With ωB97X-D3(BJ), we obtain for gaseous V(NtBu)I3 (name: (tert-butylimido)triiodovanadium) a Hirshfeld charge on the V atom of 0.21 e, a Hirshfeld charge on the tert-butylimido ligand of 0.03 e and a Hirshfeld charge on each I atom of -0.08 e.

With ωB97X-D3(BJ), we obtain for gaseous V(NtBu)F3 (name: (tert-butylimido)trifluorovanadium) a Hirshfeld charge on the V atom of 0.64 e, a Hirshfeld charge on the tert-butylimido ligand of 0.02 e and a Hirshfeld charge on each F atom of -0.22 e.